Simulation summary

At the MVS level, the (10-10) facet of Au6Bi2Ge (P-3m1) (10.1 Å thick) shows a calculated band gap of 0.00 eV.
According to GW (G₀W₀@PBE), a 2D slab of S2SnZn (Cm) (2-layer stack) has a calculated band gap of 3.05 eV.
At the HSE12 level, the (101) facet of AlPo2Tl (I4/mcm) (8.1 Å thick) shows a calculated band gap of 1.73 eV.
At the DFT (LDA) level, Y6In5Ga (Cmmm) shows a calculated band gap of 0.00 eV.
According to SOGGA, the (110) surface of TiCo2Al2 (I4mm) (11.9 Å film) has a calculated band gap of 0.00 eV.
According to TASK, ordered Sr0.5Ca0.5Y2O4 (Amm2) has a calculated band gap of 4.63 eV.
At the HSE12s level, the (11-20) facet of C4VWZr2 (R3m) (4.7 Å thick) shows a calculated band gap of 0.00 eV.
According to PBEsol+DMFT, Ti5Co7 (P-3m1) has a calculated band gap of 0.00 eV.